Crystal & Symmetry & Case & Functional & Remark & Result \\
\hline
CoPtNi & P3m1 & - & DFT-r2SCAN & - & electronic DOS in a window of about ±0.2 eV centered on the Fermi energy 1.015 states/eV per atom; avg. Fermi velocity v$_F$ 3.696 10⁵ m/s; spin polarisation near the Fermi level -68.41 %; maximum local spin moment 2.103 Bohr magnetons \\
NbSSe & R3m & 2D sheet, 4L & DFT-PBE & - & electronic DOS in a window of about ±0.2 eV centered on the Fermi energy 0.884 states/eV per atom \\
TiNbO$_4$ & I$\bar{4}$m2 & - & DFT-PBE & - & electronic DOS in a window of about ±0.2 eV centered on the Fermi energy 0.586 states/eV per atom; spin polarisation near the Fermi level 70.28 %; maximum local spin moment 0.350 Bohr magnetons \\
CaCo$_2$As$_2$ & - & slab model of the (101) surface, slab thickness of about 11 Å, indexed in the ordered cell, As atoms nearest the surface replaced with Sb & DFT-PBE & doubtful: the cell isn't fully relaxed & electronic DOS in a window of about ±0.2 eV centered on the Fermi energy 0.802 states/eV per atom; spin polarisation near the Fermi level -9.72 %; maximum local spin moment 0.544 Bohr magnetons \\
ZrNi & - & (010) film, about 10 Å thick, with Hf for the outermost Zr & DFT-PBE & - & electronic DOS in a window of about ±0.2 eV centered on the Fermi energy 0.884 states/eV per atom \\
IrAl$_3$(11$\bar{2}$0) surface & R$\bar{3}$m & d$_{slab}$ = 8.6 Å & DFT (LDA) & - & electronic DOS in a window of about ±0.2 eV centered on the Fermi energy 0.470 states/eV per atom \\
Al$_2$SbAs & P4mm & - & PBE+D3(BJ) & doubtful & electronic DOS in a window of about ±0.2 eV centered on the Fermi energy 0.116 states/eV per atom \\
Heusler NbRu$_2$Al(110) surface & - & d$_{slab}$ = 8.7 Å & DFT-PBEsol & - & electronic DOS in a window of about ±0.2 eV centered on the Fermi energy 0.578 states/eV per atom \\
Ir$_3$Rh & I4/mmm & - & DFT-PBEsol & - & electronic DOS in a window of about ±0.2 eV centered on the Fermi energy 0.995 states/eV per atom; avg. Fermi velocity v$_F$ 5.637 10⁵ m/s \\
NiCuAl(110) surface & I4mm & d$_{slab}$ = 10.3 Å & DFT-PBEsol & - & electronic DOS in a window of about ±0.2 eV centered on the Fermi energy 0.508 states/eV per atom \\
orthorhombic PtSi(001) surface & - & d$_{slab}$ = 6.0 Å & DFT-r2SCAN & - & electronic DOS in a window of about ±0.2 eV centered on the Fermi energy 0.486 states/eV per atom \\
Sc2BC2 & - & (110) film, about 9 Å thick, with Ga for the outermost Sc & DFT-PBEsol & - & electronic DOS in a window of about ±0.2 eV centered on the Fermi energy 0.342 states/eV per atom \\